Calculated properties

## ordered Hf0.75Ti0.25O2 (No. 2), neutral titanium vacancy defect, Ti-rich growth conditions
DFT-r2SCAN results
change of net moment: 0.0 μB

## ZrSr6O8 (No. 225), (210) face, O termination above Sr4O2, from the bulk band edges
DFT-r2SCAN results
electron affinity: -0.15 eV